PBEsol on HSE06 geometries run on baddeleyite-type hafnium dioxide, tantalum interstitial defect (Ta(i)), charge +2, spin 1/2, about C1 symmetry, nucleus: O with 3 Hf at 2.11 to 2.32 Å and 1 Ta at 2.19 Å, 2.19 Å from the atom with the most spin (remark: the sign means little, as η is near 1) finished: oxygen-17 quadrupole coupling constant (QCC) = 2.53 MHz